Calculated properties

An O atom (bonded to 2 In, 1 Ga and 1 Zn; 2.88 Å from the defect) at an O vacancy holding one H (charge +1; as H on metal; the missing O was bonded to 3 In; nearest metals In at 2.1 Å, In at 2.3 Å, In at 2.6 Å, In at 2.9 Å and In at 3.3 Å) in amorphous In-Ga-Zn oxide (In:Ga:Zn = 5:1:6) was studied in r²SCAN (remark: not checked against measurements; a learned potential made the glass; without the cell's charged background, about 0.2 eV higher per unit of positive charge; with the core hole its sign may differ), where its initial-state O 1s core-level binding energy shift relative to the O average in the defect-free film equals 0.76 eV and its ΔE$_{B}$(O 1s, initial state) with respect to the same site in the defect-free cell equals 0.12 eV.
An O atom (bonded to 3 Zn; 2.87 Å from the defect) at an O vacancy (charge +2; the missing O was bonded to 4 Zn; nearest metals Zn at 2.4 Å, Zn at 2.5 Å, Zn at 2.6 Å, Zn at 2.6 Å and Zn at 3.3 Å) in amorphous indium zinc oxide with an atomic In:Zn ratio of 1:3 was studied in r²SCAN (remark: not checked against measurements; a learned potential made the glass; includes a lasting rearrangement of the glass; without the cell's charged background, about 0.2 eV higher per unit of positive charge; with the core hole its sign may differ), where its initial-state O 1s core-level binding energy shift relative to the O average in the defect-free film equals -0.86 eV and its ΔE$_{B}$(O 1s, initial state) with respect to the same site in the defect-free cell equals -0.36 eV.